First-principles data

We ran r2SCAN+rVV10//rev-vdW-DF2 on the reaction CH3OH* → CH3O* + H* on Mo(110) precovered with 2.3 (EtCp) per nm² (1.75 nm² cell) (remark: the same calculation in rev-vdW-DF2 missed its lab check on clean surfaces' barriers) and found that its activation barrier from the adsorbed reactant is 0.34 eV, its reverse activation barrier from the separately adsorbed products is 2.08 eV and its energy of the transition state relative to the gas-phase reactant is -0.20 eV.
When the reaction AlH3(N(CH3)3)* → AlH2(N(CH3)3)* + H* on Al-terminated Al3Ti(110) precovered with 3.6 CH3CH(CH3)O per nm² (in-plane cell area 1.4 nm²) is calculated with optB88-vdW//rev-vdW-DF2 (remark: the same calculation in rev-vdW-DF2 missed its lab check on clean surfaces' barriers; the layer rearranges into a higher form than its reference, and a lower one may exist), the activation barrier from the adsorbed reactant is 0.04 eV, the energy of the transition state relative to the gas-phase reactant is -0.75 eV and the energy of the transition state less that on the clean surface, both relative to the gas is 0.52 eV.
When the reaction SiH3N(CH3)2* → SiH2N(CH3)2* + H* on Si-terminated Mo3Si(110) precovered with 8.9 Si per nm² (1.35 nm² cell) is calculated with rev-vdW-DF2 (remark: this method missed its lab check on clean surfaces' barriers), the activation barrier from the adsorbed reactant is 0.49 eV and the energy of the transition state relative to the gas-phase reactant is -0.45 eV.
When the reaction CH3C(CH)NH2* → CH3C(C)NH2* + H* on Pt(111) is calculated with optB88-vdW//rev-vdW-DF2 (remark: the same calculation in rev-vdW-DF2 missed its lab check), the activation barrier from the adsorbed reactant is 0.53 eV.
When the reaction Mo(N(CH3)2)4* → Mo(N(CH3)2)3* + N(CH3)2* on Si-terminated tetragonal MoSi2(112) precovered with 3.6 N(CH3)2 per nm² (in-plane cell area 1.65 nm²) is calculated with r2SCAN+rVV10//rev-vdW-DF2 (remark: the same calculation in rev-vdW-DF2 missed its lab check on clean surfaces' barriers), the activation barrier from the adsorbed reactant is 1.11 eV and the energy of the transition state relative to the gas-phase reactant is 0.30 eV.
We ran RPBE//rev-vdW-DF2 on BBr2(a) → BBr(a) + Br(a) on the W(110) facet and found that its activation barrier from the adsorbed reactant is 0.01 eV.
When Al(C2H5)2F* dissociation into Al(C2H5)F* and C2H5* on the Al/Ru-terminated RuAl(110) surface is calculated with optB88-vdW//rev-vdW-DF2 (remark: the same calculation in rev-vdW-DF2 missed its lab check), the activation barrier from the adsorbed reactant is 0.05 eV and the energy of the transition state relative to the gas-phase reactant is -1.96 eV.
When CH3CH2CHC(a) → CH3CHCHC(a) + H(a) on the Rh(100) facet is calculated with rev-vdW-DF2 (remark: this method missed its lab check), the activation barrier from the adsorbed reactant is 0.47 eV.
When Mo(PF3)5* → Mo(PF3)4* + PF3* on the Mo/N-terminated β-Mo2N(001) surface is calculated with rev-vdW-DF2 (remark: this method missed its lab check; the path may rise further; a lower path, on which other bonds change too, may exist; only an estimate, as no saddle converged), the activation barrier from the adsorbed reactant is 0.58 eV.
When the surface reaction SiH4* → SiH3* + H* on NiSi (111), Ni/Si-terminated, carrying 1.9 EtCp per nm² beforehand (in-plane cell area 1.54 nm²) is calculated with rev-vdW-DF2 (remark: this method missed its lab check on clean surfaces' barriers; an adsorbed state may be short-lived; the saddle has no imaginary mode on a rigid slab), the activation barrier from the adsorbed reactant is 0.19 eV.
We ran r2SCAN+rVV10//rev-vdW-DF2 on the reaction Al(N(CH3)2)(MeCp)* → Al(N(CH3)2)* + (MeCp)* on Al-terminated D023-ZrAl3(110) (remark: the same calculation in rev-vdW-DF2 missed its lab check) and found that its activation barrier from the adsorbed reactant is 0.70 eV.
When the reaction Ni(dmap)2* → Ni(CH3N(CH3)CH2C(CH3)O)(dmap)* + H* on Al/Ni-terminated NiAl(110) precovered with 4.9 C2H5 per nm² (1.64 nm² cell, dmap: 1-dimethylamino-2-propoxide) is calculated with r2SCAN+rVV10//rev-vdW-DF2 (remark: the same calculation in rev-vdW-DF2 missed its lab check on clean surfaces' barriers; the barrier may be too high, as the path starts above the reactants' lowest state), the activation barrier from the adsorbed reactant is 1.15 eV and the energy of the transition state relative to the gas-phase reactant is 0.33 eV.
When CH2OH* → CHOH* + H* on Al/Cu-terminated θ-CuAl2(101) is calculated with rev-vdW-DF2 (remark: this method missed its lab check), the activation barrier from the adsorbed reactant is 1.34 eV.
We ran optB88-vdW//rev-vdW-DF2 on the reaction Hf(NH)Br3* → Hf(HBr)NBr2* on Hf/N-terminated HfN(100) (remark: the same calculation in rev-vdW-DF2 missed its lab check) and found that its activation barrier from the adsorbed reactant is 3.28 eV.
When the reaction cyclo[CCHCHCHCHCHCHCH]* → CHCHCHCHCHCCHCH* on Al/Cu-terminated η2-CuAl(001) (axes b < c < a) is calculated with RPBE//rev-vdW-DF2, the activation barrier from the adsorbed reactant is 1.29 eV.
When Rh(CH2CHCH2)(CO)2* dissociation to Rh(CH2CHCH)(CO)2* and H* on the Al/Rh-terminated RhAl(110) surface at a preadsorbed CH2CHCH2 coverage of 2.0 nm⁻² (in-plane cell area 1.01 nm²) is calculated with RPBE//rev-vdW-DF2, the activation barrier from the adsorbed reactant is 1.05 eV, the energy of the transition state relative to the gas-phase reactant is 0.34 eV and the energy of the transition state less that on the clean surface, both relative to the gas is 0.46 eV.